## Ta(CH₃)₃Cl₂ adsorbed on Si-terminated TaSi₂(101̄2) precovered with 17.7 Ta per nm², surface cell area 1.53 nm²
rev-vdW-DF2 results
remark: the surface itself rearranges; it may split as it lands; the layer has a lower arrangement that the search missed
minimum Ta-Ta bond length between adsorbate and surface: 2.71 Å
shortest C–Ta bond length between adsorbate and surface: 2.26 Å
shortest H–Ta bond length between adsorbate and surface: 2.03 Å
shortest Cl–Ta bond length between adsorbate and surface: 2.42 Å
longest Ta–C bond in the adsorbed species: 2.58 Å
d(Ta–H) in the adsorbate: 2.15 Å